Crystal, Symmetry, Method, Remark, Average volume per atom [Å³ per atom]
tetragonal MnNi6Zn, "P4/mmm, #123", r2SCAN, -, 11.1
cubic Co2MgNb, "Fm-3m, #225", LDA, doubtful, 12.8